Calculated properties

HSE06 run on B-Nb₂O₅ in C2/c, Ti(Nb) center (remark: this method missed its lab check) finished: highest thermodynamically stable charge state = 3 e, lowest thermodynamically stable charge state = -1 e
TASK on r2SCAN geometries run on InP (space group F-43m) doped with 7.3×10²⁰ cm⁻³ Ge occupying 3.7% of the P sublattice, periodic impurity array (q = 0), undoped r2SCAN+rVV10 latt. params., w/o SOC (remark: not checked against measurements) finished: VBM position above EF = 0.194 eV, energy difference between the conduction band edge and the Fermi level (Ec − EF) = 1.831 eV
RPBE-D3//r2SCAN+rVV10 run on SF₄ adsorbed on the clean, buckled-dimer Si(100)-p(2×2) surface, molecularly adsorbed at 0.85 per nm² (remark: the same calculation in r2SCAN+rVV10 missed its lab check; at best metastable, as a reacted form is lower in r2SCAN+rVV10) finished: adsorption energy, defined as E(adsorbate/surface) − E(surface) − E(free adsorbate) = -0.37 eV
ωB97X-D3(BJ) run on gaseous CoCl2(NMe3), name: dichloro(trimethylamine)cobalt finished: Hirshfeld partial charge on cobalt = 0.34 e, lowest Hirshfeld (stockholder) charge at any one chlorine centre = -0.32 e, highest net charge on an individual chlorine atom from Hirshfeld population analysis = -0.31 e, Hirshfeld charge on the trimethylamine ligand = 0.29 e, unpaired spin population on cobalt from Hirshfeld analysis = 2.67, least positive Hirshfeld spin population of any chlorine atom = 0.11
r2SCAN run on a-InGaZnO₄ obtained at a quenching rate of 3 K ps⁻¹, O atom (bonded to 1 In and 2 Ga; 2.98 Å from the defect) at an O vacancy holding one H (charge -1; as H on metal; the missing O was bonded to 1 In, 1 Ga and 2 Zn; nearest metals Ga at 1.2 Å, Ga at 1.7 Å, Ga at 2.8 Å, Zn at 3.0 Å and In at 3.3 Å) (remark: not checked against measurements; a learned potential made the glass; it may ionize in a larger cell; metals trap two of the electrons, and in HSE06 such forms are almost never as stable as charge +1; without the cell's charged background, about 0.2 eV higher per unit of positive charge; with the core hole its sign may differ) finished: initial-state contribution to the O 1s binding energy shift from the average over O atoms in the defect-free film = 0.20 eV, O 1s binding energy shift in the initial-state approximation, relative to the same atom without the defect = -0.02 eV
rev-vdW-DF2//r2SCAN+rVV10 run on Br-covered Nb(110) (3.3 Br atoms per nm² on the terrace), etch step *NbBr2 + *Br → NbBr3(g) (the Nb is an adatom, and takes Br from the terrace), 1.23 nm² slab cell (remark: not checked against measurements; the open-shell product is less sure) finished: largest cumulative energy rise from any state to a later one on the reaction and desorption pathway = 5.57 eV
harmonic transition-state theory on RPBE//rev-vdW-DF2 run on surface step H₂* + O* → OH* + H* over Si-terminated MoSi₂(112) (tetragonal phase) (remark: the surface itself rearranges) finished: log10 of the forward rate constant in site⁻¹ s⁻¹ at 200 °C and unit coverages = 1.1, log10 of the forward rate constant in site⁻¹ s⁻¹ at 300 °C and unit coverages = 2.5, log10 of the forward rate constant in site⁻¹ s⁻¹ at 400 °C and unit coverages = 3.5, log10 of the reverse rate coefficient in s⁻¹ per surface site at 300 °C, for unit coverages of the reacting species = -3.8
r2SCAN+rVV10 run on wurtzite-phase Al₀.₆₇Sc₀.₃₃N(0001) layer between two platinum (111) contacts held at the same potential, 8 cation planes thick, ordered alloy with zigzag chains of the rarer cation, fcc Pt strained to fit the film, abrupt single-domain model, with 1/3 N removed and 1/3 O added for each outermost cation at its top interface, polarized toward the top interface (remark: not checked against measurements) finished: out-of-plane polarization change ΔPz from the layered hexagonal phase to the film-center structure at zero field = 104.2 μC/cm2, D-field in the middle of the film = 103.3 μC/cm2, out-of-plane strain εzz in the middle of the film (vs. bulk at the same in-plane lattice constants) = -0.2 %, mean out-of-plane polar cation–anion off-centring in the bulk material = 0.50 Å
ωB97M-V//ωB97X-D3(BJ) run on gas-phase dissociation NiH(acac)⁺ → Ni(acac) + H⁺, acac: acetylacetonato (remark: not checked against measurements) finished: dissociation energy D_0 = 7.45 eV
scalar-relativistic PBE0 run on titanium–iron neutral-atom pair in isolation, lowest state found, impact parameter b = 0, vs. Ecm (remark: not checked against measurements) finished: minimum internuclear distance at a collision energy of 1000 eV = 0.507 Å, minimum internuclear distance at a collision energy of 3000 eV = 0.3409 Å
ωB97X-D3(BJ) run on gas-phase reaction C6H5NH2 + Si(O)(OSiH3)2 → Si(OH)(OSiH3)2(NHC6H5), second reactant: a molecular model of a silanone, which is an Si=O; surface modeled: silica finished: bond length r(H–N) (reactant 1, reacting bond) = 1.01 Å, Mayer bond order of the first reactant's reacting hydrogen–nitrogen bond = 0.98
HSE06 (relaxed in HSE06) run on oxygen interstitial (O_i) in a-In-Ga-Zn-O with In:Ga:Zn = 3:1:1, site with a peroxo group for q = 0, binding Ga (1.89 Å) and In (2.23 Å) through one O, Zn (2.03 Å) and In (2.24 Å) through the other (remark: a learned potential made the glass; not checked against measurements, and a related check on crystals missed; one site in one model) finished: U_eff = -1.27 eV
PBEsol on r2SCAN+rVV10 geometries run on Y-doped rutile TiO₂ with 2 Y replacing Ti and 2 interstitial H per 8 formula units, lowest arrangement found, stress-free, space group Ima2, the ideal rutile cell's axes a ≤ b (remark: this method missed its lab check) finished: aa component of the electronic dielectric tensor = 5.70, high-frequency dielectric constant along b = 5.70, high-frequency dielectric constant along c = 6.15
PBE0-D3(BJ) run on gaseous InBr3(PMe3) finished: In-Br internuclear separation (center-ligand) = 2.491 Å, In-P internuclear separation (center-ligand) = 2.586 Å, IAO charge on the central In = 0.62 e, q_Bader(In), central atom = 1.38 e
scalar-relativistic r2SCAN run on an isolated pair of neutral Ca and Ti atoms, lowest electronic state found, relative to the separate atoms (remark: not checked against measurements) finished: interaction energy at a separation of 0.2 Å = 8466.3 eV, interaction energy at a separation of 0.25 Å = 5364.5 eV, interaction energy at a separation of 0.3 Å = 3524.1 eV, interaction energy at a separation of 0.35 Å = 2404.1 eV, interaction energy at a separation of 0.4 Å = 1683.9 eV, interaction energy at a separation of 0.45 Å = 1214.3 eV
ωB97M-V//r2SCAN+rVV10 run on AlCl₃ adsorbate on a GaN(101̄0) slab whose top Ga each carry one F and whose top N each carry one H, coverage 1.01 per nm², reacted: split into AlFCl2 (with F from the surface, on F) and Cl (on Ga), 1 Al-Cl bond opened (remark: not checked against measurements; counts from the monomer, though the vapour can be largely dimers; other products may be lower) finished: ΔE_ads, reactive, from the gas phase (exothermic < 0) = -2.41 eV
r2SCAN + Boltzmann transport with a constant mean free path run on YCd3 in Cmcm, r2SCAN structure, axes c < a < b (remark: this method missed its lab check; the mean Hall coefficient's sign depends on the scattering that is assumed; the bands' parts of the mean Hall coefficient nearly cancel, so unequal scattering could change even its sign) finished: initial slope dρ_H/dB of the ordinary Hall resistivity for B ∥ a at 295 K (negative if electron-like) = -0.853 ×10⁻¹⁰ m³/C, ordinary Hall coefficient for B ∥ b and ωcτ ≪ 1 at 295 K (RH < 0 for electrons) = -0.226 ×10⁻¹⁰ m³/C, low-field ordinary Hall coeff. (295 K, B ∥ c, n-type negative) = 4.10 ×10⁻¹⁰ m³/C, direction-averaged ordinary low-field Hall coefficient RH at 295 K (negative for electrons) = 1.01 ×10⁻¹⁰ m³/C
r2SCAN run on magnesium-doped ZnO, rocksalt phase, doping level 8.33% of cation sites, fully relaxed Zn₄₄Mg₄O₄₈ supercell, one special quasi-random structure (remark: the same calculation in r2SCAN+rVV10 missed its lab check) finished: ΔE vs. wurtzite (B4) = 171.4 meV per formula unit
r2SCAN+rVV10 run on SiOCN (amorphous, 11 at% H, model formula Si₄₀O₄₀N₁₈C₁₀H₁₄), reaction Si-N + H2O → Si-OH + H-N of one molecule with one Si-N bond, one 1.68 Å bond picked for low TS energy, with 3 O and 1 N on the attacked Si and 1 H and 2 Si on the leaving N, whose other bonds make 118° and 125° with the reacting bond (remark: the glass is a bond-switching model) finished: zero-point contribution to the precursor-state energy (referenced to the gas-phase molecule and pristine glass) = 0.12 eV
ωB97M-V//ωB97X-D3(BJ) run on gas-phase dissociation ScCl3(OMe2)⁺ → ScCl3 + Me2O⁺ (remark: not checked against measurements) finished: dissociation energy D_0 = 1.27 eV
HSE06-D3(BJ)//r2SCAN+rVV10 run on low-quartz SiO₂ (0001) surface covered with geminal silanols at 9.7 OH groups per nm², etch step (*O)SiF3 + HCl(g) + H2O(g) → *OH + H2O(g) + SiClF3(g) (HCl breaking the last Si-O back bond, with H2O as the proton's relay; once the site has reacted with 1 HF), A_cell = 1.44 nm² (remark: r2SCAN+rVV10 missed its lab check on barriers; a proton is already shared or passed in the adsorbed state) finished: activation energy Ea with respect to the adsorbed reactant state = 1.38 eV
optB88-vdW on rev-vdW-DF2 geometries run on pristine m-WO₃(001), ordered monolayer of the thiol C11H24S (R-SH → RS* + H*, R = undecyl, H* on a surface anion), packing density 1.84 molecules/nm², 1 per supercell (remark: not checked against measurements; protons moved, so the layer isn't quite the equation's product) finished: grafting energy per molecule from the vapour onto the ungrafted surface (favourable when negative) = -2.09 eV
r2SCAN run on zinc-blende Si₀.₅Ge₀.₅ in F4̄3m, V(Si) center, ordered alloy, lowest-energy configuration for each charge state (remark: the spin is unsure; not checked against measurements) finished: relaxation volume in charge state 0 = -15.7 Å3, (dE_f/dε_∥)_min over orientations, (001) biaxial strain, tension positive, q = 0 = 21 meV/%, (dE_f/dε_∥)_max over orientations, (001) biaxial strain, tension positive, q = 0 = 281 meV/%, minimum ∂E_form/∂ε over orientations, uniaxial tension along [110] with lateral relaxation, charge state 0 = 10 meV/%, maximum ∂E_form/∂ε over orientations, uniaxial tension along [110] with lateral relaxation, charge state 0 = 136 meV/%
B2GP-PLYP-D3(BJ)//ωB97X-D3(BJ) run on reaction GeF₃Cl(g) + e⁻ → GeF₃⁺(g) + Cl(g) + 2e⁻ (remark: not checked against measurements) finished: reaction threshold energy from thermochemistry at 0 K = 14.05 eV